Computed values

Within r²SCAN, Sr₂Ag₁₂Ga₅ [R-3m] is found to have an average QTAIM atomic volume of Sr of 19.4 Å3, an average QTAIM atomic volume of Ag of 20.3 Å3 and an average QTAIM atomic volume of Ga of 17.1 Å3.